{"compound": "NiAs-type IrSn", "space_group": "P63/mmc", "system": "calcium substituting for tin (Ca_Sn), x_Ca = 6.25%", "method": "TASK", "DOS within ~0.4 eV of EF [states/eV per atom]": 0.382}